Simulation summary

crystal  case  theory  remark  transition-state energy relative to the separated reactants [eV]  E$_{a}$ from the adsorbed state [eV]
amorphous SiO$_{2}$ surface with an OH density of 4.1 nm⁻²  reaction O-[C3H9Si]* + Ta(NMe2)5 → O-Ta(NMe2)4* + [C3H9Si]NMe2 (Ta(NMe2)5 = pentakis(dimethylamido)tantalum) at a full inhibitor layer of (dimethylamino)trimethylsilane (bound by SiMe3(NMe2) + H* → SiC3H9* + C2H7N; 2.8 per nm²), less one molecule per cell,, 1.45 nm² cell  r2SCAN+rVV10  not checked against measurements; a higher saddle may lie on the way; one patch of a glass that a learned potential made; the slab has a lower form  2.16  2.86